First-principles data

Task: estimate the r2SCAN+SOC result for the (001) surface of La2WN4 [Fddd] (6.6 Å film) (remark: doubtful: it includes the strain energy of another functional's geometry).
Answer: surface energy per unit area 1.0 J/m^2

Task: estimate the MACE-MPA-0 (machine-learned potential) result for the (11-20) surface of MgBeZn2Te4 [P3m1] (4.2 Å film).
Answer: surface energy per unit area 0.2 J/m^2

Q: What does PBEsol give for the (100) surface of Zr4Ag3 [I4/mmm] (5.0 Å film)?
A: The surface energy per unit area is 1.8 J/m^2.

Task: estimate the PET-MAD-S 1.6 (machine-learned potential) result for the (101) surface of TaW4Mo5 [P4/mmm] (6.2 Å film).
Answer: surface energy per unit area 3.7 J/m^2